Compound	Symmetry	System	Method	Remark	Result
gaseous CrO2HEt	-	name: ethylhydridodioxochromium	CCSD(T)//ωB97X-D3(BJ)	not checked against measurements	ionization energy without geometry relaxation 10.51 eV; adiabatic electron affinity including structural rearrangement of the anion 2.35 eV
(110) face of germanium capped with chlorine atoms	-	reaction SiH2Cl2(g) + Cl* → H* + SiHCl3(g) (exchange with a surface group; the two bonds swap partners) at a surface Ge atom, 1.36 nm² surface cell	transition-state theory on ωB97M-V//r²SCAN+rVV10	not checked against measurements; includes the strain of a crowded layer	base-10 logarithm of the per-site rate (s⁻¹, per free site) of barrier crossing from the gas at 1 Torr and 300 °C -16.3; base-10 logarithm of the per-site rate (s⁻¹, per free site) of barrier crossing from the gas at 1 Torr and 400 °C -13.7; base-10 logarithm of the per-site rate (s⁻¹, per free site) of barrier crossing from the gas at 1 Torr and 500 °C -11.8; log₁₀ of the first-order rate constant for reaction from the adsorbed state, in s⁻¹, at 300 °C -8.4; log₁₀ of the first-order rate constant for reaction from the adsorbed state, in s⁻¹, at 400 °C -5.6; log₁₀ of the first-order rate constant for reaction from the adsorbed state, in s⁻¹, at 500 °C -3.4
gaseous Mo(MeCp)(CO)2	-	name: dicarbonyl(methylcyclopentadienyl)molybdenum	B2GP-PLYP-D3(BJ)//ωB97X-D3(BJ)	not checked against measurements	vertical electron affinity (VEA) 1.61 eV; adiabatic electron affinity E_ea 1.85 eV
asymmetric 78° (1 -2 11)/(6 1 -11) bicrystal boundary in Ru₂Al₃ (Os₂Al₃ prototype)	-	-	r²SCAN + Landauer transport	this method missed its lab check on pure metals' clean boundaries; a form of nearly equal energy has another resistance	Sharvin-corrected specific resistance 3.89 fΩ m²; mean probability of electron backscattering into the (1 -2 11) grain for incidence from that grain 60.6 %; mean probability of electron backscattering into the (6 1 -11) grain for incidence from that grain 65.5 %; G/A (Landauer) 0.1619 ×10¹⁵ S/m²
gas-phase dissociation BMe2(O2CH) → BMe(O2CH) + CH3	-	-	PBE0-D3(BJ)//ωB97X-D3(BJ)	not checked against measurements	ΔE_diss(0 K) 3.31 eV
amorphous In-Zn oxide (In:Zn = 1:5)	-	In atom (bonded to 5 O; 3.81 Å from the defect) at an O vacancy holding two H (charge 0; as two H on metals; the missing O was bonded to 3 In; nearest metals In at 2.0 Å, In at 2.3 Å, In at 2.8 Å, Zn at 3.5 Å and Zn at 3.6 Å)	LAK on r²SCAN geometries	such values missed their lab check, which had only other elements; a learned potential made the glass	indium-115 quadrupolar coupling C_Q -119 MHz
wurtzite AlN:B with 8.33% cation substitution and B columns running along the c axis	-	supercell of Al₄₄B₄N₄₈, σ_ij = 0 for all components	HSE06	not checked against measurements	a-axis lattice constant 3.062 Å; c-axis lattice constant 4.892 Å
gaseous HgCl2	-	from the crystal with space group Pnma, 4 formula units per primitive cell	rev-vdW-DF2	-	permanent dipole moment 0.00 D; lowest harmonic vibrational wavenumber 96 1/cm; average Hg–Cl bond length 2.280 Å
gas-phase dissociative electron attachment e⁻ + MoCp(CO) → MoCp⁻ + CO	-	-	ωB97M-V//ωB97X-D3(BJ)	not checked against measurements; a ground state's spin is unsure	reaction threshold energy from thermochemistry at 0 K 1.09 eV
hexagonal La2O3	P-3m1	interstitial H, net spin 1 μB at charge 0 and 0 μB at charge -1, in a metastable form at charge 0	HISS	one charge is never the lowest (negative U); such barriers missed their lab check, and real ones can be far lower	classical e⁻ capture barrier (CCD curve crossing, q_initial = 0) 0.88 eV; Marcus-theory energy barrier to electron capture, initial charge 0 1.00 eV
gas-phase reaction Ba(iPr-amd)2 → Ba(iPr-amd) + iPr-amd	-	iPr-amd: N,N'-diisopropylacetamidinato	a collision-limit estimate on r²SCAN-D4//PBE0-D3(BJ)	not checked against measurements	upper-limit estimate of log10(k_∞ / s⁻¹) at T = 200 °C -18.5; upper-limit estimate of log10(k_∞ / s⁻¹) at T = 300 °C -11.4; upper-limit estimate of log10(k_∞ / s⁻¹) at T = 400 °C -6.4
gas-phase ion-pair formation e⁻ + Fe(CO)3(NMe3) → Fe(CO)3⁻ + NMe3⁺ + e⁻	-	-	B2GP-PLYP-D3(BJ)//ωB97X-D3(BJ)	not checked against measurements; spin-contaminated; a ground state's spin is unsure	reaction threshold energy from thermochemistry at 0 K 7.26 eV
rock-salt LuS	Fm-3m	relaxed using the r2SCAN functional	r²SCAN + Boltzmann transport with a constant mean free path	not checked against measurements	orbital contribution to the transverse MR ratio (3-axis avg., B·λ = 100 T·nm) 0.56 %; orbital contribution to the transverse MR ratio (3-axis avg., B·λ = 1000 T·nm) 10 %; orbital LMR at B × MFP = 100 T nm (mean of three axes) 0.26 %; orbital LMR at B × MFP = 1000 T nm (mean of three axes) 2.3 %
gas-phase dissociation SiH3(OSiMe3) → SiH2(OSiMe3) + H	-	-	r²SCAN-D4//ωB97X-D3(BJ)	not checked against measurements	ΔE_diss(0 K) 3.74 eV
bare Cu(100)	-	ordered monolayer of the phosphonic acid C12H27O3P (R-PO(OH)2 → RPO3H* + ½ H2, R = dodecyl)	optB88-vdW on rev-vdW-DF2 geometries	not checked against measurements; a small difference, which magnifies errors	differential reaction energy per molecule from 3.94 to 4.51 molecules/nm² (negative = favorable) -4.3 eV
monoclinic HfO2	P21/c	Cr on Hf's site, charge 0, spin 1, about C1 symmetry	r²SCAN on HSE06 geometries	-	summed spin population Σρ(Cr) 2.03 electrons; summed spin population Σρ(Hf) 0.03 electrons; summed spin population Σρ(O) -0.06 electrons
SiMe2Cl2 adsorbed on bare Ir(111)	-	non-dissociative adsorption, θ = 0.98 nm⁻²	r²SCAN+rVV10	at best metastable, as a reacted form is lower in r2SCAN+rVV10	shortest Cl-Ir bond length between adsorbate and surface 2.62 Å; largest change in d(Si–Cl) from the free to the adsorbed molecule 0.065 Å
an O vacancy in amorphous InGaZnO4	-	168-atom sample no. 6	r2SCAN	a learned potential made the glass; not checked against measurements	mean relative energy of all O-site configurations, each locally relaxed only, vs. the lowest-energy structure found, charge +2 1.38 eV; energy standard deviation over every O site, q = +2, local relaxation only 0.75 eV
loss of one H atom from adsorbed CH₃CH₂CH₂ to the Rh(211) surface, leaving CH₃CH₂CH* and H*	-	-	rev-vdW-DF2	this method missed its lab check	activation energy (E_a) relative to the adsorbed reactant state 0.31 eV
dehydrated amorphous SiO₂ with strained, exposed Si sites and 1.4 free OH/nm²	-	surface Si atom (bonded to 3 O, and to N of the adsorbate; 1.4 Å below the adsorbate-free surface's top heavy atom) beside reacted SiH(NMe2)3 (split into C4H13N2Si (on O) and C2H6N (on Si)), surface coverage 0.69 nm⁻²	PBEsol ΔSCF on r²SCAN+rVV10 geometries	its lab check passed, but had no case like this; one small patch, and a learned potential made the glass; the surface is metastable, as it has a lower form; other products may be lower	silicon 2p3/2 ionisation energy referred to the adsorbate-free surface's vacuum level after calibration against a single measured line 108.13 eV; ΔBE(Si 2p3/2) vs. the substrate peak -0.44 eV
Be/Zr co-substituted wurtzite AlN with cation-site fractions of 12.5% Be and 12.5% Zr	-	no applied stress, one SQS realization with cell contents Al₃₆Be₆Zr₆N₄₈, uniformly poled (one domain)	LDA	not checked against measurements; linear only in small strains	elastic stiffness constant C11 336 GPa; elastic stiffness constant C12 150 GPa; elastic stiffness constant C13 131 GPa; elastic stiffness constant C33 277 GPa; elastic stiffness constant C44 104 GPa
perovskite SrTiO3 with 1 C for Ti in 4 formula units	-	stress-free, space group P1, pseudocubic axes a ≤ b ≤ c	LDA	the same calculation in r2SCAN+rVV10 missed its lab check; the cell is polar, so this may be a frozen ferroelectric's response; omits the quantum motion that keeps real SrTiO3 non-polar	soft-mode frequency (E ∥ a) 207 1/cm; soft-mode frequency (E ∥ b) 74 1/cm; polar soft-mode frequency ω_SM along c 64 1/cm; soft-mode fraction of the ionic dielectric constant along a 0.20; proportion of the ionic dielectric response along b arising from the soft phonon 0.22; fraction of the c-axis ionic permittivity due to the soft mode 0.21
GaF3(01-12) at its fivefold site	-	reaction Ga(CH3)3* → Ga vacancy + Ga(CH3)3(g) at a top Ga atom (originally bonded to 5 F), 2.01 nm² cell	r²SCAN+rVV10	not checked against measurements; a state may be metastable	desorption energy of the volatile etch product 2.06 eV
bare molybdenum(110)	-	inhibitor layer of octylphosphonic acid (bound by OctPO3H2 → PC8H18O3* + ½ H2), 1.54 nm² supercell	optB88-vdW//r²SCAN+rVV10	r2SCAN+rVV10 missed its lab check on layers' densities and losses	incremental reaction energy per molecule from 3.9 to 4.6 molecules per nm² -3.70 eV; incremental reaction energy per molecule from 4.6 to 5.2 molecules per nm² -2.56 eV; incremental reaction energy per molecule from 5.2 to 5.9 molecules per nm² -1.87 eV